Q: What does r²SCAN give for fluorite-type cobalt disilicide [Fm-3m] (under biaxial strain of -1.5% in the (111) plane, other dimensions fixed) (remark: doubtful)?
A: The E(ε) − E(0) is 8.606 meV/atom.

Task: estimate the rigid-ion Morse (force field) result for Ca4ZnO5 [I4/mmm] (-0.8% [001] uniaxial strain).
Answer: E(ε) − E(0) 0.695 meV/atom and uniaxial stress (tension positive) -2.172 GPa

Task: estimate the LDA result for InGaP2 [P3m1] (+0.8% [0001] uniaxial strain).
Answer: E(ε) − E(0) 0.628 meV/atom and uniaxial stress (tension positive) 1.211 GPa

Task: estimate the PET-MAD-S 1.6 (machine-learned potential) result for SnSiGe8C2 [Cm] (under biaxial strain of +1.6% in the (010) plane, other dimensions fixed).
Answer: E(ε) − E(0) 6.265 meV/atom and average in-plane normal stress (+ tensile, − compressive) 3.060 GPa

Task: estimate the PET-OMAD-S (machine-learned potential) result for Pb2ZrSnO6 [P4mm] (uniaxially strained by -3.6% along [001], zero transverse strain).
Answer: E(ε) − E(0) 14.41 meV/atom and uniaxial stress (tension positive) -9.961 GPa

Task: estimate the PET-OMAD-S (machine-learned potential) result for C54 TiSi2 [Fddd] (-2.4% biaxial strain in the (001) plane).
Answer: E(ε) − E(0) 15.81 meV/atom and average in-plane normal stress (+ tensile, − compressive) -8.072 GPa

Task: estimate the MACE-MPA-0 (machine-learned potential) result for NaBiTe2 [I41/amd] (+4.5% shear strain between [110] and [001]) (remark: doubtful: the cells may differ in a second way, such as a distortion that only some of them made, so their differences needn't come from the stated change).
Answer: E(ε) − E(0) -3.466 meV/atom and shearing stress 0.314 GPa

Q: What does PET-OMat-S (machine-learned potential) give for In5N2P3 [Cm] (-1% biaxial strain in the (11-20) plane)?
A: The E(ε) − E(0) is 1.837 meV/atom and the average in-plane normal stress (+ tensile, − compressive) is -1.389 GPa.